First-principles data

Compound & Space group & Method & Calculated least direct gap [eV] & Calculated band gap with spin-orbit coupling [eV] & Density [g/cm³] & Energy above competing phases [meV/atom] \\
\hline
Tl$_{2}$TiO$_{5}$ & Pnma, No. 62 & r2SCANh & 1.74 & 1.74 & 8.78 & -12 \\